DFT results

Task: estimate the PBEsol result for SnAs in I4mm.
Answer: density of states within about 0.4 eV of the Fermi level 0.332 states/eV per atom

Q: What does rev-vdW-DF2 give for a substitutional carbon impurity at the nitrogen site in Hf3Zr6N in Cmc21, No. 36 (1 of 4 replaced)?
A: The density of states within about 0.4 eV of the Fermi level is 0.848 states/eV per atom.

Task: estimate the SCAN+rVV10 result for UO2 in Fm-3m (remark: doubtful).
Answer: density of states within about 0.4 eV of the Fermi level 1.382 states/eV per atom and spin polarisation near the Fermi level 97.76 %

Q: What does r2SCAN+rVV10 give for a neutral sulfur-site vacancy (site 2 of 6) in NbSnPtS6 in P3m1, No. 156 (supercell of 36 atoms)?
A: The density of states within about 0.4 eV of the Fermi level is 0.226 states/eV per atom.